DFT results

| formula | symmetry | system | method | remark | result |
|---|---|---|---|---|---|
| Pb₆SeTe₅ | P3̄m1 | antimony substitutional on lead (SbPb) (site 3 of 3), sublattice concentration 1/18 | HSE06 hybrid DFT | - | calculated maximum gap around the Fermi energy 0.821 eV; calculated energy gap between occupied and unoccupied states 0.000 eV |
| Ba4ZrSnTi2O12 | Pmm2 | - | r2SCAN meta-GGA | doubtful: it includes the strain energy of another functional's geometry | E_f -3.24 eV per atom |